Calculations on tris(acetylacetonato)rhodium adsorbed on a full inhibitor layer of aniline (bound by aniline → C6H6N* + ½ H2; 1.9 per nm²) on bare ruthenium(0001) (1.57 nm² surface unit cell) with rev-vdW-DF2//r²SCAN+rVV10 (remark: not checked against measurements) yield a molecular adsorption energy (negative if bound) of -0.83 eV.

With r²SCAN+rVV10, we obtain for MoO2Cl2 adsorbed on a full inhibitor layer of 2,2,6,6-tetramethyl-3,5-heptanedione (enol) (bound by Hthd → C11H19O2* + ½ H2; 1.7 per nm²), less one molecule per cell, on bare TiN(100) (1.78 nm² cell) (remark: not checked against measurements; its electronic state is in doubt) a molecular adsorption energy (negative if bound) of -4.82 eV.

With rev-vdW-DF2//r²SCAN+rVV10, we obtain for MoO2Br2 adsorbed on a full inhibitor layer of (dimethylamino)trimethylsilane (bound by SiMe3(NMe2) → SiC5H14N* + ½ H2; 2.0 per nm²) on bare tungsten(110) (1.48 nm² surface unit cell) (remark: not checked against measurements) a molecular adsorption energy (negative if bound) of -3.97 eV.

With r²SCAN+rVV10, we obtain for trihydrido(trimethylamine)aluminium adsorbed on a full inhibitor layer of (dimethylamino)trimethylsilane (bound by SiMe3(NMe2) + H* → SiC3H9* + C2H7N; 2.8 per nm²) on a-SiO₂ (4.1 OH/nm²) (1.45 nm² surface unit cell) (remark: not checked against measurements; one patch of a glass that a learned potential made; the slab has a lower form) a molecular adsorption energy (negative if bound) of -0.43 eV.

Calculations on tricarbonyl(trimethylenemethane)ruthenium adsorbed on Cu(100)-c(2×2)-Cl (fourfold hollow sites) (1.01 nm² surface unit cell) with RPBE//r²SCAN+rVV10 (remark: not checked against measurements) yield a molecular adsorption energy (negative if bound) of 0.29 eV.

Calculations on MoCl5 adsorbed on a full inhibitor layer of (dimethylamino)trimethylsilane (bound by SiMe3(NMe2) + H* → SiC3H9* + C2H7N; 3.1 per nm²) on m-HfO₂(1̄11) with surface hydroxyls present as bridging OH (2.3 nm⁻²) and terminal OH (2.3 nm⁻²) (1.31 nm² surface unit cell) with HSE06-D3(BJ)//r²SCAN+rVV10 (remark: not checked against measurements) yield a molecular adsorption energy (negative if bound) of -0.54 eV.